DFT results

| Compound | Space group | Case | Functional | Remark | Result |
|---|---|---|---|---|---|
| Ti2Co4AgIr | P4/mmm | - | MACE-MPA-0 (machine-learned potential) | - | compression modulus 206 GPa |
| Ti4Mn3Rh | P4/mmm | -3% uniaxial strain along [110] | MACE-MPA-0 (machine-learned potential) | - | strain energy per atom 6.564 meV/atom; uniaxial stress (+ tensile, − compressive) -5.098 GPa |
| K2HgSiTe4 | I-42m | +0.75% uniaxial strain along [001] | PBE0 | - | atomic volume 34 Å³ per atom |
| trigonal LaBiAl2O6 | P-3m1 | - | r2SCAN | doubtful: it includes the strain energy of another functional's geometry | E_form -2.7 eV per atom |